[r2SCAN] PdRh6Ru (P4/mmm): calculated bandgap = 0.0 eV
[r2SCAN] InN2Sc4Sn (P-6m2): per-atom electron population of the occupied Sc(3d) states = 1.7, centre of gravity of the occupied Sc 3d states with respect to the Fermi energy = -2.45 eV, per-atom electron population of the occupied In(5s) states = 1.2, centre of gravity of the occupied In 5s states with respect to the Fermi energy = -5.15 eV, per-atom electron population of the occupied In(5p) states = 2.3, centre of gravity of the occupied In 5p states with respect to the Fermi energy = -2.20 eV
[r2SCAN+U] Tl2SrPu3O12 (P-1): energy above the hull (EAH) = 171 meV per atom, density ρ = 7.79 g/cm^3
[r2SCAN with spin–orbit coupling] HMg2N (I4_1/amd): SOC-induced valence-band spin splitting = 0.00 meV, valence-band spin-splitting strength αv = 0.00 eV Å, SOC-induced conduction-band spin splitting = 0.00 meV, spin-splitting coefficient α for conduction electrons = 0.00 eV Å
[r2SCAN+rVV10 shifted to the HSE06 gap] ClF5NRe (P2_1/m): calculated onset energy in excess of the band gap Eg = 0.11 eV, photon energy at which the direct absorption coefficient reaches 10 μm⁻¹ = 4.68 eV, α at 589 nm (direct transitions only) = 0.00 per μm, ideal PCE at 0.5 μm absorber thickness (direct transitions only) = 1.9 %
[HSE06] BaGd2CoO5 (Immm): calculated minimum direct energy gap = 3.15 eV
[r2SCAN] NiGeSe (Pca21): mean Bader atomic volume of nickel = 12.3 Å3, mean Bader atomic volume of germanium = 16.2 Å3, mean Bader atomic volume of selenium = 20.3 Å3
[r2SCAN] Ni2Pd2Sb4Ti3 (Pm): D(EF) with spin-orbit interaction = 0.24 per eV per atom
[r2SCAN] As2CaO7Sr (P-1): electron effective mass m* = 0.50 m₀
[r2SCAN] Ag2AuIn (F-43m): ratio of absorption cross-section to particle volume for a small sphere suspended in water at wavelengths of 400 to 700 nm = 23 μm²/μm³, ratio of absorption cross-section to particle volume for a small sphere suspended in water at wavelengths of 700 to 1350 nm = 1.1 μm²/μm³
[r2SCAN+rVV10 shifted to the HSE06 gap] I8K6Pb (Fm-3m): photon energy at which the direct absorption coefficient reaches 10 μm⁻¹ = 4.41 eV, α at 589 nm (direct transitions only) = 0.00 per μm, ideal PCE at 0.5 μm absorber thickness (direct transitions only) = 0.0 %
[r2SCAN+rVV10] Ba2As3 (P21/c): effective mass of holes at 6° to the c-axis = 1.0 m₀, hole mass along the b-axis = 1.7 m₀, hole effective mass at 6° from the normal to the bc plane = 2.2 m₀
[r2SCAN] Al3CoSi2Zr3 (P-62m): electric field gradient asymmetry η at the aluminum nucleus = 0.19, size of the Al NMR quadrupolar coupling CQ = 6.86 MHz, highest-frequency Al NQR line = 2.05 MHz, EFG Vzz (Si) = -1.95 ×10²¹ V/m², electric field gradient asymmetry η at the silicon nucleus = 0.00
[r2SCAN+rVV10] C8H6O5Pb (P2_1/c): shear modulus of elasticity = 11.5 GPa, Young modulus = 30.7 GPa, Poisson's ratio = 0.33, density ρ = 3.18 g/cm^3, bulk modulus −V(∂P/∂V) = 24.4 GPa, universal anisotropy index A^U = 5.0
[r2SCAN+U] Cl6CsPuSr (P-31c): size of the Sr NMR quadrupolar coupling CQ = 13.5 MHz, highest-frequency Sr NQR line = 2.23 MHz, EFG Vzz (Cl) = 3.26 ×10²¹ V/m², electric field gradient asymmetry η at the chlorine nucleus = 0.76, size of the Cl NMR quadrupolar coupling CQ = 6.44 MHz, highest-frequency Cl NQR line = 3.51 MHz
[r2SCAN] GeSc8Se3Te4 (R-3m): shear modulus of elasticity = 45.6 GPa, Young modulus = 114 GPa, Poisson's ratio = 0.25, density ρ = 5.33 g/cm^3, bulk modulus −V(∂P/∂V) = 75.1 GPa, universal anisotropy index A^U = 0.74